Computed values

[WC] Si2GeN4 (P21/m), neutral vacant N site (VN) (site 2 of 4), 28-atom supercell, referenced to the pure elements (remark: doubtful: it includes the strain energy of another functional's geometry): formation energy = 4.39 eV
[DFT-LDA] Ruddlesden-Popper Rb2CdCl4, neutral Cd interstitial (Cd_i), 35-atom supercell, referenced to the pure elements (remark: doubtful: it includes the strain energy of another functional's geometry): formation energy = 1.05 eV